Simulation summary

Task: estimate the DFT-r2SCAN result for an O atom (bonded to 1 In and 3 Zn; 3.37 Å from the defect) at an O vacancy holding one H (charge +1; as H on metal; the missing O was bonded to 3 In; nearest metals In at 1.9 Å, In at 2.1 Å, In at 2.1 Å, Zn at 3.2 Å and Zn at 3.4 Å) in low-density non-crystalline InGaZnO4 (mass density 4.75 g/cm³) (remark: not checked against measurements; a learned potential made the glass; without the cell's charged background, about 0.2 eV higher per unit of positive charge; with the core hole its sign may differ).
Answer: initial-state O 1s binding-energy shift (relative to its element's mean in the defect-free film) 0.68 eV and initial-state O 1s binding-energy shift (relative to the same atom without the defect) 0.28 eV